Computed values

| Formula | Symmetry | Case | Method | Remark | Electron band mass [m_e] |
|---|---|---|---|---|---|
| triclinic Sr₁₀N₄SeS₃ | P1 | biaxially strained by -1% in the (010) plane | HSE03 | - | 0.30 |
| monoclinic Mg₂SnZnO₄ | P2/m | at 4 GPa | SCAN | - | 0.45 |
| trigonal Ba₂CaSe₃ | P3̄m1 | - | HSE06 | - | 0.40 |
| rhombohedral MgSc₂SnO₆ | R3 | - | HSE06 | - | 0.52 |
| orthorhombic gallium vanadate | Pnc2 | - | HSE06 | doubtful | 2.77 |
| monoclinic LiAuH₂S₂ | Pm | at 6 GPa | PBEsol | doubtful | 0.23 |
| monoclinic C₁₄H₈N₂ | P2₁ | at 3 GPa | HSE06+D3(BJ) | doubtful: the cell isn't fully relaxed | 1.94 |
| monoclinic MgIn₂Se₂Te₂ | C2 | - | r²SCAN | - | 0.19 |